DFT results

According to DFT (PBEsol), Al₂SbBi (I4̄2d) has an elastic stiffness coefficient c33 of 71.74 GPa, an elastic stiffness coefficient c44 of 33.33 GPa, a ν (Hill average) of 0.273, a polycrystalline longitudinal elastic wave velocity vl of 3.981 km s⁻¹, a polycrystalline transverse sound velocity of 2.223 km s⁻¹ and a θD from the mean sound velocity of 235.6 K.
According to DFT (PBEsol), AgScS₂ (I4̄2d) has an elastic stiffness coefficient c33 of 80.23 GPa, an elastic stiffness coefficient c44 of 11.10 GPa, a highest Γ-point phonon frequency of the simulation cell of 352.1 1/cm, a ν (Hill average) of 0.435, a polycrystalline longitudinal elastic wave velocity vl of 4.423 km s⁻¹ and a polycrystalline transverse sound velocity of 1.497 km s⁻¹.